Crystal; Space group; System; Functional; Remark; Result
alumina; Pm, #6; Hg-for-Al substitution (site 6 of 6), 1 out of 12; r²SCAN; -; "net spin moment of the cell 1 μB; largest spin moment on one atom 0.249 μB"
bismuth germanate; I-43d, #220; Pd-for-Ge substitution, 1 out of 6; r²SCAN; -; "net spin moment of the cell 2 μB; largest spin moment on one atom 0.733 μB"
Cd3Se2Te; Fdd2, #43; neutral Cd vacancy (site 3 of 3), 24-atom supercell; GGA-PBEsol; doubtful; "net spin moment of the cell 0.321 μB; largest spin moment on one atom 0.077 μB"
MnAu4Al2; I4/mmm; neutral Mn vacancy, 28-atom cell; N12; doubtful; net spin moment of the cell 3.357 μB
zinc silicate-V; Imma, #74; Mn-for-Si substitution, 1 out of 4; AM05; -; "net spin moment of the cell 3 μB; largest spin moment on one atom 2.618 μB"
thortveitite-type scandium pyrogermanate; -; Pb-for-Sc substitution, 1 out of 6; SOGGA11; -; "net spin moment of the cell 1 μB; largest spin moment on one atom 0.293 μB"
GeSb2Te4; R3m; Ti substituting for Sb (site 1 of 2), 1 in 8; r²SCAN; -; "net spin moment of the cell 1 μB; largest spin moment on one atom 1.021 μB"
Mg2CdZn2Te5; I-4m2, #119; Bi-for-Mg substitution, 1 out of 6; r²SCAN; -; "net spin moment of the cell 1 μB; largest spin moment on one atom 0.360 μB"
GaAlBN3; P21, #4; Ge-for-B substitution, 1 out of 6; r²SCAN; -; "net spin moment of the cell 1 μB; largest spin moment on one atom 0.144 μB"
scheelite-type yttrium orthovanadate; -; neutral vanadium-on-Y antisite defect, 24-atom supercell; OFR2; -; "net spin moment of the cell 2 μB; largest spin moment on one atom 1.785 μB"
CaMnSi2O6; C2/c, #15; Ga-for-Si substitution, 1 out of 8; optPBE-vdW; not the ground state; "net spin moment of the cell 19 μB; largest spin moment on one atom 4.466 μB"
Ga4Al3AsSb6; P1, #1; neutral As-on-Al antisite defect (site 1 of 3), 42-atom supercell; GGA-PBEsol; doubtful; "net spin moment of the cell 0.213 μB; largest spin moment on one atom 0.022 μB"
ZrTi2Sn2S10; P3m1, #156; Br-for-S substitution (site 6 of 10), 1 out of 30; rVV10; doubtful: the moment doesn't fit the electron count, so bands are partly filled on this k-mesh; "net spin moment of the cell 0.552 μB; largest spin moment on one atom 0.046 μB"
Bi2Si3O9; P63/m, #176; Co-for-Bi substitution, 1 out of 4; PBEsol+U; -; "net spin moment of the cell 4 μB; largest spin moment on one atom 3.038 μB"
MgTe; F-43m; Sn substituting for Te, 1 in 27; r²SCAN; -; "net spin moment of the cell 2 μB; largest spin moment on one atom 0.611 μB"
triclinic CuWO4; P-1; Sc substituting for W, 1 in 4; r2SCAN+D3(BJ); not the ground state; "net spin moment of the cell 3 μB; largest spin moment on one atom 1.003 μB"